First-principles data

TlNi2Sc2 [Cmmm]
functional: Meep, on r²SCAN
wire-grid extinction ratio at 365 nm: 30.1 dB
wire-grid transmittance at 365 nm: 66 %

Cd2SeS [R3m]
functional: DFT-r2SCAN
density: 5.15 g/cm³
energy above competing phases: 9 meV/atom
cohesive energy: 2.68 eV/atom

SnHfO4 [Pmma], (201) facet
functional: DFT-r2SCAN
surface energy: 1.45 J/m²

Ti3P-type Nb3Si [P4_2/n]
functional: DFT-r2SCAN
shear modulus: 78 GPa
Young's modulus: 205 GPa

Ni2ErP2 [I4/mmm]
functional: r²SCAN+rVV10
ratio of the second-greatest to the greatest of the three principal plasma energies: 0.87
share of sunlight that a flat surface absorbs: 48 %
transmittance of daylight through a film 10 nm thick: 34 %
plasmonic quality −ε1/ε2 at 633 nm: 0.00
reflectance at 633 nm: 48 %
contrast of the reflectance between polarisations at 633 nm: 14 points

calcium zirconium oxide [R3c]
functional: DFT-r2SCAN
lattice thermal conductivity in its best direction at 600 K by the Boltzmann equation in r2SCAN: 4.47 W/(m K)

PaTaO5 [Pbcm]
functional: DFT-r2SCAN
formation energy: -3.48 eV per atom

BeCd3S4 [I-42m]
functional: DFT-r2SCAN
electronic permittivity: 5.43
lowest optical vibration at Γ: 63 cm⁻¹
highest vibration at Γ, with the longitudinal shift: 518 cm⁻¹
mean frequency of the polar vibrations: 201 cm⁻¹

Sn2CaO5 [Cmcm]
functional: G0W0@r²SCAN
complexity factor of the holes by G0W0: 2.5
hole mass by G0W0, in the lightest direction: 1.39 mₑ
hole mass by G0W0, in the heaviest direction: 27.99 mₑ
assured complexity factor of the holes by G0W0: 2.5
assured density-of-states mass of the holes by G0W0: 4.96 mₑ

AlHg2CuSe4 [I-4]
functional: DFT-HSE06
calculated band gap: 0.88 eV

Sn2InNi3 [P6/mmm], (10-10) facet, no spin
functional: DFT-r2SCAN
work function: 4.46 eV

Mg2InPN4 [Pmn21]
functional: DFT-r2SCAN
lattice thermal conductivity along a at 300 K by the Boltzmann equation in r2SCAN: 33.21 W/(m K)
lattice thermal conductivity along b at 300 K by the Boltzmann equation in r2SCAN: 25.14 W/(m K)
lattice thermal conductivity along c at 300 K by the Boltzmann equation in r2SCAN: 33.75 W/(m K)
free path beyond which half of the heat is carried at 300 K by the Boltzmann equation in r2SCAN: 361.3 nm
mean lattice thermal conductivity with one isotope of each element at 300 K by the Boltzmann equation in r2SCAN: 31.26 W/(m K)
share of the heat-carrying phonons' scattering that is by four-phonon collisions at 300 K by the Boltzmann equation in r2SCAN: 2.1 %

wurtzite-stannite CCdTS
functional: r²SCAN+rVV10
formation energy: -0.52 eV per atom

Zn2GeS4 [I-4]
functional: r²SCAN+rVV10
bulk modulus: 54 GPa

silver(I) nitrate [R3c]
functional: DFT-r2SCAN
formation energy: -0.30 eV per atom
experimental value: AgNO3 (Pbca): formation enthalpy = -124 kJ/mol, or -0.257 eV/atom (298 K)

NiNbSi2 [Pnma]
functional: DFT-r2SCAN
density: 6.03 g/cm³
energy above competing phases: 303 meV/atom
cohesive energy: 5.42 eV/atom
states at Fermi level: 0.33 per eV per atom

Mo4Sr7O19 [C2/m]
functional: r²SCANh
calculated band gap: 3.29 eV

V2HfO6 [Pbcn], temperature: 300
functional: Boltzmann equation in the hybrid HSE06
mean width of the phonons, as a share of their frequency, in HSE06 at 300 K: 2.2 %
share of the lattice thermal conductivity that is tunnelling between modes at 300 K by the Boltzmann equation in HSE06: 20.24 %

Pt2DySi2 [I4/mmm]
functional: r²SCAN+rVV10
volume: 16.8 Å³ per atom

1T-molybdenum(IV) sulfide
functional: r²SCAN+rVV10
spin polarisation of the current, negative for the minority spin: 0.00 %
root-mean-square Fermi velocity: 4.46 10⁵ m/s
lowest plasma frequency of any direction: 1.96 eV
resistivity times mean free path: 21.0 10⁻¹⁶ Ω m²
resistivity times mean free path, along the best axis: 16.0 10⁻¹⁶ Ω m²
resistivity times mean free path, along the worst axis: 55.3 10⁻¹⁶ Ω m²

Bi2PtZr6 [P-62m], (10-10) facet
functional: DFT-r2SCAN
surface energy: 1.42 J/m²

ScBi3S6 [P2_1/m]
functional: DFT-HSE06
formation energy: -0.76 eV per atom

CrInTeO6 [P-31c]
functional: HSE06, on the structure from r²SCAN
electronic permittivity: 4.14

Al3MnTa2 [R-3m]
functional: DFT-r2SCAN
net magnetic moment: 0.00 μB per atom

Sn4Ga2Mn6Hf [P6/mmm]
functional: DFT-r2SCAN
volume: 17.8 Å³ per atom

epsilon-niobium mononitride [P6_3/mmc]
functional: DFT-r2SCAN
formation energy: -1.09 eV per atom
experimental value: NbN (phase not stated): formation enthalpy = -236.4 kJ/mol (298.15 K)

IrSb2 [P-1]
functional: r²SCAN+D4
density: 10.28 g/cm³
energy above competing phases: 268 meV/atom
states at Fermi level: 0.16 per eV per atom
experimental value: IrSb2 (P21/c): density = 10.98 g/cm³ (300 K)

platinum digermanide [Pnnm]
functional: DFT-r2SCAN
least Grüneisen parameter of a zone-centre line above 50 cm⁻¹: -0.09
highest zone-centre line's Grüneisen parameter: 1.92
highest zone-centre line's slope with pressure: 4.09 cm⁻¹ per GPa
highest vibration at Γ, without the longitudinal shift: 251 cm⁻¹
highest Raman-active line's slope with pressure: 4.09 cm⁻¹ per GPa
bulk modulus under hydrostatic pressure: 118 GPa

BiRhTe [Pca21], (010) surface
functional: r²SCAN+rVV10
surface energy: 0.89 J/m²

Tl2HgSnS4 [I-42m], (110) surface
functional: r²SCAN+rVV10
ionization potential: 4.48 eV

MnVS3 [P21/m]
functional: r²SCAN, for the best-conducting or the mean polarisation
remark: above a zero of ε1 at 0.29 eV that is too damped to count
energy of the lowest plasmon for the best-conducting or the mean polarisation: 20.87 eV

Mg2HgZnS4 [I-42m]
functional: r²SCAN+rVV10
shear modulus: 21 GPa
Young's modulus: 58 GPa